DFT results

1. HfNiGe in Pnma: r2SCAN electrons per atom (filled shells, Ge 4p) 3.2, band centre from the Fermi level (filled shells, Ge 4p) -3.81 eV
2. EuOs$_4$B$_4$ in P4$_2$/n: r2SCAN electrons per atom (filled shells, Eu 5d) 1.8, band centre from the Fermi level (filled shells, Eu 5d) -3.51 eV, electrons per atom (filled shells, Eu 4f) 6.7, band centre from the Fermi level (filled shells, Eu 4f) -0.55 eV, electrons per atom (filled shells, Os 5d) 6.8, band centre from the Fermi level (filled shells, Os 5d) -3.53 eV